First-principles data

| formula | symmetry | system | functional | remark | result | expt. |
|---|---|---|---|---|---|---|
| SnSi4C3Ge2 | Cm, #8 | neutral silicon vacancy (site 2 of 4), 30-atom host supercell, chemical potentials taken from the elemental phases | AM05 | doubtful: it includes the strain energy of another functional's geometry | formation energy 0.1 eV | - |
| (010)-oriented W2Si3Ge surface | Amm2, #38 | thickness t = 9.1 Å | r²SCAN+rVV10 | doubtful | density of states within about 0.2 eV of the Fermi level 0.432 states/eV per atom | - |
| (010)-oriented NbW2Mo2 surface | Cm, #8 | thickness t = 9.0 Å | r²SCAN | - | calculated band gap 0.0 eV | - |
| InAlGa2O6 | R3 | - | SevenNet-l3i5 (machine-learned potential) | - | elastic constant C44 69.80 GPa; highest zone-centre vibration of the computed cell 647.4 cm⁻¹; energy of mixing from InAl3O6 and InGa3O6 in the R3 structure -0.160 meV/atom; Poisson's ratio (Hill average) 0.310; longitudinal speed of sound in a polycrystal 7.030 km/s; transverse speed of sound in a polycrystal 3.687 km/s | - |
| Hf2S2TeSe | P3m1, #156 | neutral sulfur vacancy (site 2 of 4), 36-atom host supercell, chemical potentials taken from the elemental phases | PBE+D3(BJ) | - | formation energy 4.4 eV | - |
| Ba5Si3 | P4/ncc | As substituting for Si (next to 1 Si), 1 in 12 | MACE-MPA-0 (machine-learned potential) | - | substitution energy -1.3 eV | - |
| CuAl3 | C2/m, #12 | germanium on the aluminum site (next to 9 Al and 3 Cu), 1/27 substitution | GGA-PBE | - | density of states within about 0.4 eV of the Fermi level 0.346 states/eV per atom | - |
| (001)-oriented Si-I surface | - | film thickness: 20.4 Å, termination: H | LDA | doubtful: it includes the strain energy of another functional's geometry | surface energy relative to the bulk and H2 molecules 0.343 J/m² | - |
| In2GaAlAs4 | Cm | (010) surface, 6.3 Å film | GGA-PBE | - | mean distance to the nearest neighbour 2.529 Å; distance between the film's outermost nuclei 4.825 Å; shortest distance between two atoms 2.453 Å | - |
| LiCuIn2Te4 | I-4, #82 | neutral lithium vacancy, 32-atom supercell at +2% equibiaxial strain parallel to (001), pure elements as reservoirs | PBE+D4 | doubtful: it includes the strain energy of another functional's geometry | formation energy 1.9 eV | - |
| (0001)-oriented hcp Ni surface | - | thickness t = 4.0 Å | LDA | - | density of states within about 0.2 eV of the Fermi level 1.918 states/eV per atom; spin polarisation near the Fermi level -81.29 %; largest spin moment on one atom 0.683 μB | - |
| Cu4SeSO10 | Cm, #8 | - | LDA | doubtful: it includes the strain energy of another functional's geometry | energy of mixing from Cu2SO5 and Cu2SeO5 in the C2/m structure 3.476 meV/atom | - |
| InAl2N3 | Cm, #8 | neutral aluminum vacancy (site 2 of 4), 36-atom host supercell, chemical potentials taken from the elemental phases | GGA-PBE | - | formation energy 8.9 eV | - |
| ε-Cu3Sn | Pmmn, #59 | - | LDA | doubtful: it includes the strain energy of another functional's geometry | formation energy 0.0 eV/atom | formation enthalpy -32.8 kJ/mol, or -0.085 eV/atom (orthorhombic Cu3Ti type) |
| VCoAg | Imm2, #44 | - | GGA-PBE | doubtful | volume 14 Å³/atom | - |
| TiN | P63/mmc, #194 | - | r²SCAN | - | density of states within about 0.2 eV of the Fermi level 0.353 states/eV per atom; mean Fermi velocity 4.915 10⁵ m/s | - |